Simulation summary

Y₂Fe intermetallic in I4/mmm, no. 139 was studied in r2SCAN+rVV10, where its permittivity at 633 nm (ε1) equals -2.7 and its permittivity at 633 nm (ε2) equals 16.

Within r2SCAN meta-GGA, Pu₆VO₁₂ (plutonium vanadium oxide) in R3̄, no. 148 is found to have a nearest neighbours (V–O) of 2.07 Å and a nearest neighbours (Pu–O) of 2.25 Å.

Within r2SCAN meta-GGA, KEuMnH₆ (potassium europium manganese hydride) in F4̄3m, no. 216 is found to have an energy above hull of 31 meV/atom, a cohesive energy of 2.59 eV/atom and a density of 3.87 g/cm³.

Within r2SCAN meta-GGA, half-Heusler HfPtGe in F-43m is found to have a bulk modulus of 164 GPa.

NaB₆C₆N₁₂H₃₀I in R3̄, no. 148 was studied in r2SCAN+rVV10, where its energy above hull equals 295 meV/atom, its cohesive energy equals 4.11 eV/atom, its density equals 1.45 g/cm³ and its formation energy with spin-orbit coupling equals -0.284 eV/atom.

CaMg₃Cu intermetallic in Cmmm, no. 65 was studied in r2SCAN meta-GGA, where its interband ε2 (0.5 eV) equals 86, its interband ε2 (0.75 eV) equals 50, its interband ε2 (1 eV) equals 32, its interband ε2 (1.25 eV) equals 31, its interband ε2 (1.5 eV) equals 25 and its interband ε2 (2 eV) equals 10.

RaLa₂Cr₂O₇ (radium lanthanum chromium oxide) in I4/mmm, no. 139 was studied in HSE06 hybrid DFT, where its sizes of the largest moments within atomic spheres (Cr) equals 2.42 μB.

SrBiO2F in P21/m was studied in HSE06 hybrid DFT, where its calculated least direct gap equals 4.26 eV, its calculated band gap with spin-orbit coupling equals 3.62 eV and its calculated least direct gap with spin-orbit coupling equals 4.16 eV.

Within r2SCAN meta-GGA, Sr2Ca2Ag15 in R-3m is found to have a states at the Fermi level per eV per atom of its element (Sr 4d) of 0.62, a states at the Fermi level per eV per atom of its element (Ca 3d) of 0.49 and a states at the Fermi level per eV per atom of its element (Ag 4d) of 0.043.

Within r2SCAN meta-GGA, Sc₄C₂S in Cmcm, no. 63 is found to have a mean Bader charge (Sc) of 1.57 e, a mean Bader charge (C) of -2.29 e and a mean Bader charge (S) of -1.60 e.

Within r2SCAN meta-GGA, CeRhSb (cerium rhodium antimonide) in Pnma, no. 62 is found to have an elastic constant (C44) of 40.9 GPa, an elastic constant (C55) of 41.8 GPa and an elastic constant (C66) of 42.4 GPa.

Within r2SCAN+rVV10, the Mössbauer signal from 121Sb nuclei in Y₆NiSb₂ (yttrium nickel antimonide) in P6̄2m, no. 189 is found to have an isomer shift against InSb (Sb) of 1.74 mm/s, a quadrupole coupling (Sb) of 1.78 mm/s, a field gradient Vzz (Sb) of -4.07 ×10²¹ V/m² and a field gradient's asymmetry (Sb) of 0.00.